We ran PBEsol+D3(BJ) on a neutral Cd vacancy (site 1 of 3) in Cd3Zn3S5Se (P3m1) (36-atom cell) and found that its net spin moment of the cell is 0.073 μB and its largest spin moment on one atom is 0.031 μB.

When the (101) surface plane of CaSr (P4/mmm) (film thickness 13.4 Å) is calculated with SCAN (remark: doubtful: it includes the strain energy of another functional's geometry), the surface energy is 0.46 J/m².

When the (100) surface plane of AlGa2Sb3 (Imm2) (film thickness 8.7 Å) is calculated with TPSS (remark: doubtful: it includes the strain energy of another functional's geometry), the surface energy is 0.48 J/m².

We ran DFT (PBEsol) on NbMnSi2 (P21) and found that its density of states within about 0.2 eV of the Fermi level is 0.664 states/eV per atom, its spin polarisation near the Fermi level is 0.50 % and its largest spin moment on one atom is 1.078 μB.

We ran DFT (PBEsol) on SnHfO4 (Cmmm) and found that its lattice constant a is 6.787 Å, its lattice constant b is 6.836 Å and its lattice constant c is 3.200 Å.

We ran MACE-MPA-0 (machine-learned potential) on the (100) surface plane of VHfO4 (Cmmm) (film thickness 9.8 Å) and found that its surface energy is 0.53 J/m².

When the (001) surface plane of anticotunnite sodium sulfide (film thickness 8.3 Å) is calculated with DFT (PBEsol), the surface energy is 0.40 J/m².

We ran DFT (PBEsol) on a freestanding sheet of HfSe2 (hafnium diselenide) (+1% in-plane biaxial strain) and found that its computed widest gap near the Fermi level is 0.549 eV and its computed gap between filled and empty levels is 0.549 eV.